DFT results

[MACE-MPA-0 (machine-learned potential)] Li3FeN2 in Ibam, +1.8% shear strain between [001] and [100]: energy relative to the unstrained cell = 0.430 meV/atom, shear stress = 0.823 GPa
[MACE-MPA-0 (machine-learned potential)] Zn2InAlO5 in P6_3/mmc, No. 194, (0001) in-plane biaxial strain of -1%: energy relative to the unstrained cell = 1.866 meV/atom, mean in-plane stress, positive in tension = -2.567 GPa
[PET-MAD-S 1.6 (machine-learned potential)] beta′-AgZn in Pm-3m, No. 221, [001]–[110] shear strain: +2.25%: energy relative to the unstrained cell = 1.546 meV/atom, shear stress = 1.398 GPa
[GFN1-xTB (tight binding)] Sn2GeSi in Pmm2, No. 25, -1% [001] uniaxial strain: energy relative to the unstrained cell = 0.321 meV/atom, uniaxial stress, positive in tension = -0.402 GPa
[LDA] BaSr2Sn3O6 in C2, No. 5, under biaxial strain of -3.6% in the (001) plane, other dimensions fixed: energy relative to the unstrained cell = 20.77 meV/atom, mean in-plane stress, positive in tension = -6.494 GPa
[MACE-MPA-0+D3(BJ) (machine-learned potential)] ScInGa2O6 in P-3m1, No. 164, (10-10) in-plane biaxial strain of -1%: energy relative to the unstrained cell = 1.826 meV/atom, mean in-plane stress, positive in tension = -2.578 GPa
[SevenNet-l3i5 (machine-learned potential)] TiMoSi4 in Amm2, No. 38, (100) in-plane biaxial strain of -2.4%: energy relative to the unstrained cell = 6.280 meV/atom, mean in-plane stress, positive in tension = -2.860 GPa
[r2SCAN+rVV10] InOF in Fddd, No. 70, [100]–[010] shear strain: +6.75%: energy relative to the unstrained cell = 13.55 meV/atom, shear stress = 5.156 GPa
[PET-OMat-S (machine-learned potential)] NaSb in P4/mmm, +2% biaxial strain in the (001) plane: energy relative to the unstrained cell = 4.178 meV/atom, mean in-plane stress, positive in tension = 1.315 GPa
[PBE] zinc-blende AlSb, under biaxial strain of -3.6% in the (001) plane, other dimensions fixed: energy relative to the unstrained cell = 30.23 meV/atom, mean in-plane stress, positive in tension = -4.769 GPa
[PET-MAD-S 1.6 (machine-learned potential)] B20 FeSi, (111) in-plane biaxial strain of -1%: energy relative to the unstrained cell = 3.011 meV/atom, mean in-plane stress, positive in tension = -4.660 GPa
[PET-OMat-S+D3(BJ) (machine-learned potential)] GaTe, sheet, +0.8% biaxial strain in its plane: energy relative to the unstrained cell = 1.063 meV/atom, mean in-plane stress, positive in tension = 0.577 N/m
[PET-MAD-S 1.6 (machine-learned potential)] SrCa2F6 in P-3m1, No. 164, (0001) in-plane biaxial strain of -2.4%: energy relative to the unstrained cell = 6.904 meV/atom, mean in-plane stress, positive in tension = -3.201 GPa
[MACE-MPA-0+D3(BJ) (machine-learned potential)] Al2AsSb in R3m, No. 160, under biaxial strain of +2.4% in the (10-10) plane, other dimensions fixed: energy relative to the unstrained cell = 13.93 meV/atom, mean in-plane stress, positive in tension = 3.407 GPa
[PET-MAD-S 1.6 (machine-learned potential)] Y3Ru in Pnma, No. 62, (001) in-plane biaxial strain of -3%: energy relative to the unstrained cell = 13.57 meV/atom, mean in-plane stress, positive in tension = -2.803 GPa
[rev-vdW-DF2] WMo3Se4Te4 in Pm, No. 6, (001) in-plane biaxial strain of +0.75%: energy relative to the unstrained cell = 1.322 meV/atom, mean in-plane stress, positive in tension = 1.300 GPa